Simulation summary

- RhIrIn2 [Fm-3m]: r2SCAN mean atoms-in-molecules (AIM) basin volume for Rh 17.4 Å^3, mean atoms-in-molecules (AIM) basin volume for Ir 20.6 Å^3, mean atoms-in-molecules (AIM) basin volume for In 14.2 Å^3
- Rb2ReO4 [C2/m]: r2SCAN formation energy per atom -1.93 eV per atom
- FrCuCl₄ [#15]: r²SCAN+rVV10 average electron effective mass 1.50 mₑ
- Mg₈RhBi₂ [#12]: r2SCAN average partial charge on magnesium by Bader partitioning 1.35 e, average partial charge on rhodium by Bader partitioning -5.96 e, average partial charge on bismuth by Bader partitioning -2.41 e
- Ca₄Mg₃In [#166]: r2SCAN interband part of Im ε(ω) at a photon energy of 3 eV 5.9, interband part of Im ε(ω) at a photon energy of 5 eV 2.1
- Ti₁₁PdP₈ [#55]: r2SCAN Ti–P nearest-neighbor distance 2.42 Å, Pd–P nearest-neighbor distance 2.46 Å
- ordered Hf₀.₅Ti₀.₅P [#187]: r2SCAN energy width ΔE of the hyperbolic window 0.00 eV, mean interband ε″ (800–2500 nm) 37
- Sc₂MgPd [#123]: r2SCAN bulk modulus B 69 GPa
- SrCaSb₂As₂ [#6]: r²SCAN+rVV10 energy width ΔE of the hyperbolic window 0.14 eV, mean interband ε″ (800–2500 nm) 33
- UCl3F [C2/m]: r²SCAN+rVV10 average electron effective mass 9.00 mₑ
- C₂₈H₃₆N₂O₄S₂ [#2]: r²SCAN+rVV10 average partial charge on carbon by Bader partitioning 0.22 e, average partial charge on hydrogen by Bader partitioning 0.01 e, average partial charge on oxygen by Bader partitioning -1.21 e, average partial charge on nitrogen by Bader partitioning -1.27 e, average partial charge on sulfur by Bader partitioning 0.37 e
- Sr₂ClF₃ [#164]: r2SCAN VB1–VB2 splitting 0.00 eV
- Ba₅Mn₅O₁₄ [#40]: r²SCAN+U shifted to the HSE06 gap direct absorption edge (α = 1 μm⁻¹) 2.99 eV, computed energy difference ΔE (absorption onset minus band gap) 0.10 eV, direct absorption edge (α = 10 μm⁻¹) 3.36 eV, optical absorption coefficient for vertical transitions at a wavelength of 589 nm 0.00 per μm, limiting efficiency of a 0.5-micrometre-thick solar cell based on the direct absorption spectrum 4.4 %
- ScZr₃Zn₈ [#160]: r2SCAN Sc atomic magnetic moment μ(Sc) 0.50 μ_B
- IrPtSb4 [P21/c]: r2SCAN worst-axis ρ0λ 22.5 ×10⁻¹⁶ Ω m²
- K2HfSnS4 [P2/m]: r²SCAN+rVV10 shifted to the HSE06 gap zero-frequency electronic refractive index 2.71, clamped-ion dielectric permittivity ε(∞) 7.37, optical constant n at 589 nm 3.40, double refraction at long wavelengths 0.702, birefringence value (Δn) at λ = 589 nm 1.869, direct absorption edge (α = 1 μm⁻¹) 1.70 eV